First-principles data

- ordered Sn6Ge0.5Si0.5O8 (P3m1), V(Sn)^{0} (site 1 of 4), 30-atom simulation cell: r2SCAN meta-GGA avg. 1NN radial relaxation around the defect (+ outward, − inward) 0.026 Å, maximum change in position of a host atom 0.588 Å
- Pb2TeO5 (P-1), neutral Te-on-Pb antisite (site 2 of 2), 32-atom cell, from the pure elements: PET-OMAD-S (machine-learned potential) defect formation energy 0.04 eV
- Ba3Sn2BiO9 (P-3m1), V(Sn)^{0}, 30-atom simulation cell: r2SCAN meta-GGA avg. 1NN radial relaxation around the defect (+ outward, − inward) 0.180 Å, maximum change in position of a host atom 0.275 Å
- MoNbAs3 (C2/m), neutral Mo-on-Nb antisite, 30-atom cell, from the pure elements: MACE-MPA-0 (machine-learned potential) defect formation energy 0.51 eV
- WTi2O6, film with its surfaces parallel to the (10-10) planes, approximately 13 Å thick, indexed in the unit cell of the ordered structure: LDA+U E_vac − EF 3.82 eV
- Ba2SrLu4O9 (R32): SevenNet-l3i5 (machine-learned potential) elastic stiffness c44 41.77 GPa, highest Γ-point phonon frequency of the simulation cell 653.0 cm-1, mixing enthalpy with respect to R32 Ba3Lu4O9 and R32 Sr3Lu4O9 13.95 meV per atom, VRH Poisson's ratio 0.286, vL (polycrystal) 4.844 km/s, polycrystalline transverse sound velocity 2.653 km/s
- ZnGa2Se3Te (C2): HSE12 reciprocal of the direction-averaged inverse hole effective mass 0.342 m₀
- CoPd4Al5(1 1 0) (P4/mmm), t_film = 8.5 Å: DFT (PBEsol) N(E) within ~0.2 eV of EF 0.388 states/eV per atom, spin polarization near the Fermi level -7.81 %, maximum site-projected spin moment 0.505 Bohr magnetons
- ordered MgSe0.8Te0.2(1 0 0) (I-4m2), t_film = 8.6 Å: rVV10 surface formation energy 0.55 J m-2
- ZrMn6GaGe5 (P-6m2), Al(Ge) (site 4 of 4), 1/15 substitution: DFT (PBEsol) ΔE_sub 0.19 eV
- ordered HfSe0.5Te1.5 (Pm), freestanding sheet, number of layers: 1: vdW-DF3-opt2 (remark: doubtful: it includes the strain energy of another functional's geometry) ΔHf -0.85 eV atom⁻¹
- Lu2Ir2O7 pyrochlore, S(O) (next to 4 Lu), 1/28 substitution: GAM N(E) within ~0.4 eV of EF 0.471 states/eV per atom
- Hf3S2Se3Te (Cm), freestanding sheet, number of layers: 2: r2SCAN+D3(BJ) VBM depth below vacuum 5.34 eV
- ordered Sr0.75Ca0.25Rh2 (Cm), V(Sr)^{0} (next to 3 Ca, 12 Rh and 1 Sr), 36-atom host supercell, chemical potentials taken from the elemental phases: HSE06 hybrid DFT (remark: doubtful: it includes the strain energy of another functional's geometry) defect formation energy 3.02 eV
- SrZn2 (P6/mmm): HSE06 hybrid DFT computed E_gap 0.00 eV
- Rh2NiInC (P4/mmm): HSE03 bulk modulus 227 GPa